Computed values

the reaction Ru(Me-amd)2(CO)2* → Ru(Me-amd)2(CO)* + CO* on Ru(0001) precovered with 4.4 C2H5 per nm² (1.59 nm² cell, Me-amd: N,N'-dimethylacetamidinate) was studied in harmonic transition-state theory on rev-vdW-DF2 (remark: this method missed its lab check on clean surfaces' barriers; the layer rearranges into a higher form than its reference, and a lower one may exist; the barrier may be too high, as the path starts above the reactants' lowest state; the search may have missed a lower arrangement of the layer; may be too fast, as any rise to the separated fragments isn't counted), where its 200 °C forward rate constant, log10(k/s⁻¹) equals 6.1, its 300 °C forward rate constant, log10(k/s⁻¹) equals 7.3 and its 400 °C forward rate constant, log10(k/s⁻¹) equals 8.1. Si3H8(a) → SiH3SiH2(a) + SiH3(a) on Si-terminated CoSi2(111) with 3.6 adsorbed CO per nm² (1.12 nm² cell) was studied in harmonic transition-state theory on RPBE//rev-vdW-DF2 (remark: the reactant is unbound in this method, so this means little), where its 200 °C forward rate constant, log10(k/s⁻¹) equals -1.9, its 300 °C forward rate constant, log10(k/s⁻¹) equals 0.4 and its 400 °C forward rate constant, log10(k/s⁻¹) equals 2.1. Co(CH2CHCH2)(CO)3* → Co(CH2CHCH)(CO)3* + H* on Co/Si-terminated CoSi(100) with 3.8 preadsorbed CO per nm² (1.56 nm² cell) was studied in harmonic transition-state theory on RPBE//rev-vdW-DF2, where its 200 °C forward rate constant, log10(k/s⁻¹) equals 0.9, its 300 °C forward rate constant, log10(k/s⁻¹) equals 3.0, its 400 °C forward rate constant, log10(k/s⁻¹) equals 4.5, its lg(k_rev/s⁻¹) at 300 °C, site-normalised, unit coverages equals -2.0 and its base-10 logarithm of the reaction probability per incident gas molecule at 300 °C, if not blocked by the layer equals -18.0. Within harmonic transition-state theory on RPBE//rev-vdW-DF2, the decomposition of adsorbed Al(N(CH3)2)Cl2 to adsorbed AlCl2 and N(CH3)2 on aluminum-terminated Ni2Al3(10-11) is found to have a 200 °C forward rate constant, log10(k/s⁻¹) of 4.5, a 300 °C forward rate constant, log10(k/s⁻¹) of 6.1, a 400 °C forward rate constant, log10(k/s⁻¹) of 7.3, a lg(k_rev/s⁻¹) at 300 °C, site-normalised, unit coverages of 6.5 and a log10 of the fraction of gas-phase collisions with the surface that lead to reaction at 300 °C of 0.0. Within harmonic transition-state theory on r²SCAN+rVV10//rev-vdW-DF2, Zn(C2H5)2* → Zn(C2H5)* + C2H5* on Ir(111) with 4.8 C2H5/nm² preadsorbed (1.03 nm² cell) (remark: the same calculation in rev-vdW-DF2 missed its lab check on clean surfaces' barriers; it may split as it lands; may be too fast, as any rise to the separated fragments isn't counted) is found to have a 200 °C forward rate constant, log10(k/s⁻¹) of 12.1, a 300 °C forward rate constant, log10(k/s⁻¹) of 12.2 and a 400 °C forward rate constant, log10(k/s⁻¹) of 12.2. MoO(OH)Br2* + H* → MoOBr2* + H2O* over the Mo/Si-terminated (110) face of tetragonal MoSi2 was studied in harmonic transition-state theory on rev-vdW-DF2 (remark: this method missed its lab check on barriers; the saddle is only one stage's, and another may be higher; DFT didn't follow the whole path), where its log10 of the forward rate constant in s⁻¹ at 200 °C, per site at unit coverages equals -6.4, its log10 of the forward rate constant in s⁻¹ at 300 °C, per site at unit coverages equals -3.0, its log10 of the forward rate constant in s⁻¹ at 400 °C, per site at unit coverages equals -0.7 and its lg(k_rev/s⁻¹) at 300 °C, site-normalised, unit coverages equals 1.9. *Al(C2H5)F2 → *AlF2 + *C2H5 on the Al-terminated (100) facet of NiAl was studied in harmonic transition-state theory on RPBE//rev-vdW-DF2, where its 200 °C forward rate constant, log10(k/s⁻¹) equals 5.3, its 300 °C forward rate constant, log10(k/s⁻¹) equals 6.6, its 400 °C forward rate constant, log10(k/s⁻¹) equals 7.4, its lg(k_rev/s⁻¹) at 300 °C, site-normalised, unit coverages equals 6.6 and its log10 of the fraction of gas-phase collisions with the surface that lead to reaction at 300 °C equals 0.0. Within harmonic transition-state theory on rev-vdW-DF2, the HCOOH* → COOH* + H* reaction on toluene-precovered (1.1 toluene/nm²) Mo(110) (1.75 nm² cell) (remark: this method missed its lab check on clean surfaces' barriers; the barrier may be too high, as the path starts above the reactants' lowest state) is found to have a 200 °C forward rate constant, log10(k/s⁻¹) of 10.9, a 300 °C forward rate constant, log10(k/s⁻¹) of 11.4, a 400 °C forward rate constant, log10(k/s⁻¹) of 11.7 and a lg(k_rev/s⁻¹) at 300 °C, site-normalised, unit coverages of 5.3. Within harmonic transition-state theory on rev-vdW-DF2, the reaction Ru(CO)5* → Ru(CO)4* + CO* on Al-terminated RuAl(100) precovered with 3.1 CH3CH(CH2)CH3 per nm² (1.61 nm² cell) (remark: this method missed its lab check on clean surfaces' barriers; may be too fast, as any rise to the separated fragments isn't counted) is found to have a 200 °C forward rate constant, log10(k/s⁻¹) of 4.1, a 300 °C forward rate constant, log10(k/s⁻¹) of 5.8, a 400 °C forward rate constant, log10(k/s⁻¹) of 6.9 and a base-10 logarithm of the reaction probability per incident gas molecule at 300 °C, if not blocked by the layer of -0.2. the surface reaction CHCHO(ads) + O(ads) → CHCO(ads) + OH(ads) on Rh(100) was studied in harmonic transition-state theory on RPBE//rev-vdW-DF2, where its log10 of the forward rate constant in s⁻¹ at 200 °C, per site at unit coverages equals -1.9, its log10 of the forward rate constant in s⁻¹ at 300 °C, per site at unit coverages equals 0.7, its log10 of the forward rate constant in s⁻¹ at 400 °C, per site at unit coverages equals 2.5 and its lg(k_rev/s⁻¹) at 300 °C, site-normalised, unit coverages equals -4.2. Within harmonic transition-state theory on r²SCAN+rVV10//rev-vdW-DF2, the reaction CCHCHCHC* → CHCHCHC* + C* on Al/Cu-terminated θ-CuAl2(101) (remark: the same calculation in rev-vdW-DF2 missed its lab check on barriers; the surface itself rearranges) is found to have a 200 °C forward rate constant, log10(k/s⁻¹) of -1.5, a 300 °C forward rate constant, log10(k/s⁻¹) of 1.1, a 400 °C forward rate constant, log10(k/s⁻¹) of 2.9 and a lg(k_rev/s⁻¹) at 300 °C, site-normalised, unit coverages of 6.5. the reaction HfH(cyclo[CCHCHCHCH])Cp(NH)Cl* → Hf(cyclo[CCHCHCHCH])Cp(NH)Cl* + H* on Hf/N-terminated HfN(100) was studied in harmonic transition-state theory on optB88-vdW//rev-vdW-DF2 (remark: the same calculation in rev-vdW-DF2 missed its lab check on barriers; the saddle has no imaginary mode on a rigid slab), where its 200 °C forward rate constant, log10(k/s⁻¹) equals 2.6, its 300 °C forward rate constant, log10(k/s⁻¹) equals 4.3, its 400 °C forward rate constant, log10(k/s⁻¹) equals 5.5 and its lg(k_rev/s⁻¹) at 300 °C, site-normalised, unit coverages equals 9.7. Within harmonic transition-state theory on optB88-vdW//rev-vdW-DF2, the reaction CHC* → C2* + H* on Al/Rh-terminated RhAl(110) precovered with 15.8 Al per nm² (1.01 nm² cell) (remark: the same calculation in rev-vdW-DF2 missed its lab check on clean surfaces' barriers; the surface itself rearranges; an adsorbed state may be short-lived) is found to have a 200 °C forward rate constant, log10(k/s⁻¹) of -2.7, a 300 °C forward rate constant, log10(k/s⁻¹) of 0.2 and a 400 °C forward rate constant, log10(k/s⁻¹) of 2.1. the reaction SiI* → I* + Si* on Si/Ti-terminated Ti5Si3(0001) was studied in harmonic transition-state theory on r²SCAN+rVV10//rev-vdW-DF2 (remark: the same calculation in rev-vdW-DF2 missed its lab check on barriers; run without spin, with rev-vdW-DF2's change with spin added; the program warned about an electronic state; the saddle is mainly another motion than the bond's breaking), where its 200 °C forward rate constant, log10(k/s⁻¹) equals 5.9, its 300 °C forward rate constant, log10(k/s⁻¹) equals 7.0, its 400 °C forward rate constant, log10(k/s⁻¹) equals 7.8 and its lg(k_rev/s⁻¹) at 300 °C, site-normalised, unit coverages equals -5.6. Within harmonic transition-state theory on optB88-vdW//rev-vdW-DF2, the reaction cyclo[CCCHCHCHCH]* → cyclo[CCCCHCHCH]* + H* on Si/Ti-terminated C54-TiSi2(131) (axes a < b < c) (remark: the same calculation in rev-vdW-DF2 missed its lab check on barriers) is found to have a 200 °C forward rate constant, log10(k/s⁻¹) of 0.0, a 300 °C forward rate constant, log10(k/s⁻¹) of 2.3, a 400 °C forward rate constant, log10(k/s⁻¹) of 4.0 and a lg(k_rev/s⁻¹) at 300 °C, site-normalised, unit coverages of 6.3. Within harmonic transition-state theory on RPBE//rev-vdW-DF2, the reaction MoCp2* → Mo(Cp)* + (Cp)* on Si-terminated Mo5Si3(110) (remark: the barrier may be far too high, as the path may not begin at the reactant's lowest pose; the saddle is mainly another motion than the bond's breaking) is found to have a 200 °C forward rate constant, log10(k/s⁻¹) of 0.7, a 300 °C forward rate constant, log10(k/s⁻¹) of 3.0, a 400 °C forward rate constant, log10(k/s⁻¹) of 4.6 and a lg(k_rev/s⁻¹) at 300 °C, site-normalised, unit coverages of -2.2.